First-principles data

gas-phase ligand exchange MoCp2Cl2 + BH3 → MoHCp2Cl + BH2Cl / transition-state theory with Eckart tunneling on ωB97M-V//ωB97X-D3(BJ) (remark: not checked against measurements) / log10 per-collision reaction probability (HPL, 100 °C) -11.3 / log10 per-collision reaction probability (HPL, 200 °C) -10.0 / log10 per-collision reaction probability (HPL, 300 °C) -9.1 / log10 per-collision reaction probability (HPL, 400 °C) -8.4
hydroxylated α-Al2O3(0001) surface with 15.3 bridging OH groups per nm², Cl atom (in Cl2Hf; bonded to Hf; one of 2 alike) of the adsorbed product of the step O-H* + O-HfCl3* → (O)2HfCl2* + HCl (earlier: HfCl4 binds at O-H and loses Cl as HCl), θ = 0.73 nm⁻² / r2SCAN ΔSCF on r2SCAN+rVV10 geometries (remark: its lab check passed, but had no case like this; the product may have lower forms) / Cl 2p3/2 core-level binding energy (CLBE, from the surface's pre-adsorption vacuum level, aligned to one measured peak) 202.67 eV
gaseous ZnCl(OAc), name: (acetato)chlorozinc / binary-encounter-Bethe (BEB) theory on Hartree-Fock orbitals with an ωB97M-V threshold (remark: not checked against measurements) / total electron-impact ionization cross section Q_ion(12 eV) 0.107 Å² / total electron-impact ionization cross section Q_ion(15 eV) 1.02 Å²
amorphous In-Ga-O with In:Ga = 1:1, In atom (bonded to 6 O; to 5 O without the defect; 3.73 Å from the defect) at interstitial H (charge -1; as a hydroxyl; nearest metals Ga at 2.6 Å, In at 2.6 Å, In at 2.6 Å, Ga at 3.1 Å and In at 3.2 Å) / DFT (r2SCAN) (remark: not checked against measurements; a learned potential made the glass; it may ionize in a larger cell; metals trap two of the electrons, and in HSE06 such forms are almost never as stable as charge +1; includes a lasting rearrangement of the glass; without the cell's charged background, about 0.2 eV higher per unit of positive charge; with the core hole its sign may differ) / initial-state contribution to the In 1s binding energy shift from the average over In atoms in the defect-free film 0.32 eV / initial-state chemical shift of the In 1s XPS binding energy from the same atom's defect-free value -0.08 eV